Calculated properties

formula & space group & system & theory & result \\
\hline
monoclinic GaPd₂Ca₂ & C2/c & - & DFT-r2SCAN & rigidity modulus 30 GPa; Young's modulus of elasticity 78 GPa \\
tetragonal PbZn₂SiP₄ & I4̄ & - & DFT-r2SCAN & magnetization M 0.00 μB per atom \\
SrYCu10 & Pmmm & - & DFT-r2SCAN & ρ_calc 7.45 g cm⁻³; energy relative to the most stable decomposition products 2 meV per atom; atomisation energy per atom 3.86 eV atom⁻¹; electronic density of states at the Fermi level N(E_F) 0.46 per eV per atom \\
monoclinic Ca₅Si₂N₆(112̄) slab & C2/m & - & DFT-r2SCAN & ionization potential (IP) 2.79 eV \\
rhombohedral Y₄P₃ & R3̄m & - & DFT-r2SCAN & λ⟨ω²⟩ (r2SCAN, with any SOC correction) 71 meV²; α²F-weighted log-average phonon energy from r2SCAN, including any correction for SOC 17.3 meV \\
BeSiP2 & I-42d & - & DFT-HSE06 & theoretical lowest direct bandgap 1.87 eV \\
tetragonal ordered RaZr₀.₂₅Ti₀.₇₅O₃ & I4mm & - & DFT-HSE06 & theoretical band gap 3.61 eV \\
orthorhombic CuCaAs₂ & Pnma & - & DFT-r2SCAN & electrical resistivity at 300 K 60.9 uOhm cm \\
Pd6Ag2S & Fm-3m & - & DFT-r2SCAN & bulk modulus 145 GPa \\
orthorhombic NbTlTeO₆ & Ima2 & - & DFT-r2SCAN & formation energy -1.80 eV atom⁻¹ \\
monoclinic Al₁₀MgO₁₆ & Cm & temperature: 300 & Boltzmann equation in r²SCAN & mean κ_lat at T = 300 K obtained by solving the phonon Boltzmann equation with r2SCAN force constants 22.91 W/m-K; lattice thermal conductivity along the least conductive direction at 300 K (BTE, r2SCAN) 18.69 W/m-K; κ_L anisotropy (max/min) at 300 K from the r²SCAN phonon BTE 1.37; mean relative phonon linewidth at 300 K (r2SCAN) 0.8 %; fraction of the phonon thermal conductivity carried by interband tunneling at 300 K (r2SCAN BTE) 3.32 % \\
orthorhombic U₃CeO₈(100) slab & Cmmm & - & DFT-r2SCAN & surface energy per unit area 1.06 J m-2 \\